PBEsol run on Al₃PSb₂ (Cm), point defect As(P), 1 in 5 finished: substitution energy = 0.2 eV
PBEsol run on HfTiN (Cmmm), point defect Pb(Ti), 1 in 8 finished: substitution energy = 4.6 eV
LDA run on InP, point defect Pb(In), 1 in 27 (remark: doubtful: it includes the strain energy of another functional's geometry) finished: substitution energy = 1.5 eV
PBE run on Ta₅Si₃ (Fmmm), point defect Sb(Si) (9-fold site), 1 in 12 (remark: doubtful: it includes the strain energy of another functional's geometry) finished: substitution energy = 3.6 eV
PBE run on Ge₂PBr, point defect C(P) in a sheet, under +2% of biaxial strain in its plane, 1 in 8 (remark: doubtful: it includes the strain energy of another functional's geometry) finished: substitution energy = 2.4 eV
PBEsol run on CdHgSeTe (R3m), point defect Sb(Se), 1 in 7 finished: substitution energy = 1.2 eV
PBEsol run on ZrTaNb₂N₄ (P3m1), point defect Sb(Ta), 1 in 4 finished: substitution energy = 6.2 eV
LDA run on rutile TiO₂, point defect Ga(Ti), under +1.2% of biaxial strain in the (001) plane, 1 in 8 finished: substitution energy = 5.8 eV
PBE+D3(BJ) run on SbVSe₄ (P6̄m2), point defect W(V), 1 in 4 finished: substitution energy = 0.7 eV
MACE-MPA-0 (machine-learned potential) run on Ba2TiSnO6 (Fm-3m), Ga substituting for Sn, 1 in 4 finished: substitution energy = 0.7 eV
PBE run on WMoAl10 (P312), Fe substituting for Al (site 5 of 5), 1 in 40 (remark: doubtful) finished: substitution energy = 0.6 eV
PET-MAD-S 1.6 (machine-learned potential) run on rock salt ZrN, point defect Sc(Zr), 1 in 16 finished: substitution energy = -0.8 eV
PBEsol run on β-Si₃N₄, point defect S(N) (site 2 of 2), 1 in 24 (remark: doubtful: it includes the strain energy of another functional's geometry) finished: substitution energy = 5.5 eV
PBEsol run on rhombohedral perovskite BiAlO₃, point defect Pb(Bi), 1 in 8 finished: substitution energy = 1.4 eV
PBEsol run on TiSiO₄ (C2), point defect Al(Si), 1 in 6 finished: substitution energy = 2.6 eV
WC run on Sc₂LaAlO₆ (R3), point defect Ga(Al), 1 in 4 (remark: doubtful: it includes the strain energy of another functional's geometry) finished: substitution energy = 2.8 eV
PBE run on ilmenite LiNbO₃, point defect Pb(Li), 1 in 8 (remark: doubtful: it includes the strain energy of another functional's geometry) finished: substitution energy = 4.2 eV
WC run on 2H-SiC (P63mc), Ga substituting for Si, 1 in 18 (remark: doubtful: it includes the strain energy of another functional's geometry) finished: substitution energy = 2.7 eV
PET-OMAD-S (machine-learned potential) run on Mo₆C₅ (C2/m), point defect P(C) (site 2 of 3), 1 in 15 finished: substitution energy = 1.4 eV
PBEsol run on MgHgS₂ (R3m), point defect Ga(Hg), under +1.5% of biaxial strain in the (0001) plane ({111} on the underlying cubic axes), 1 in 7 (remark: doubtful) finished: substitution energy = -0.6 eV
PBE+D3(BJ) run on InGa₃Se₃S (P3m1), point defect Hg(In), 1 in 4 finished: substitution energy = 1.3 eV
MACE-MPA-0 (machine-learned potential) run on TaMoSe4 (P-6m2), Sb substituting for Ta, 1 in 4 (remark: doubtful: it includes the strain energy of another functional's geometry) finished: substitution energy = 3.5 eV
optB88-vdW run on SnPb₃Te₄ (R3m), point defect Li(Sn), 1 in 4 (remark: doubtful: it includes the strain energy of another functional's geometry) finished: substitution energy = -0.5 eV
PBEsol run on InAu2Bi (P-6m2), Al substituting for In, 1 in 8 (remark: doubtful) finished: substitution energy = 0.1 eV
PBE run on SnSi₅ (P3m1), point defect P(Si) (site 2 of 5), 1 in 20 finished: substitution energy = 0.4 eV
PBE run on D022 VAl₃ (I4/mmm), point defect Si(Al) (site 2 of 2), 1 in 27 finished: substitution energy = 0.2 eV
MACE-MPA-0 (machine-learned potential) run on Sc3TiN4 (Pm-3m), Ga substituting for Ti, 1 in 4 finished: substitution energy = 3.7 eV
r²SCAN run on InBP₂ (R3m), point defect S(P) (4-fold site), 1 in 14 finished: substitution energy = -0.2 eV
PET-OMat-S (machine-learned potential) run on In₂PAs (Pmn2₁), point defect Se(As), 1 in 8 finished: substitution energy = -0.5 eV
PBE run on HfSn₃O₈ (Pmmm), point defect Ga(Sn) (site 2 of 3), 1 in 6 (remark: doubtful: it includes the strain energy of another functional's geometry) finished: substitution energy = 1.2 eV
PBEsol run on cotunnite (PbCl2) (Pnma), Sn substituting for Pb, 1 in 8 finished: substitution energy = 0.4 eV
LDA run on Pb₂NbTiO₆ (P4/mmm), vanadium replacing Ti, 1 in 4 finished: substitution energy = 1.9 eV